Compound, Symmetry, System, Theory, Remark, "Q (V_W mechanism, equilibrium, W-rich, from the most stable site) [eV]", "Activation energy for W-vacancy-mediated diffusion at equilibrium under C-rich conditions, referenced to the most stable site [eV]"
tungsten carbide, P-6m2, "Sc dissolved, chemical potentials bounded by the elemental phases or spontaneous vacancy formation, competing compounds not considered", PBEsol on r²SCAN geometries, the same calculation in r2SCAN missed its lab check; may not be converged with the cell's size; this route is in doubt, 10.05, 9.55
ditungsten carbide, P-31m, "Os dissolved, chemical potentials bounded by the elemental phases or spontaneous vacancy formation, competing compounds not considered", DFT (r2SCAN), this method missed its lab check, 3.90, 3.86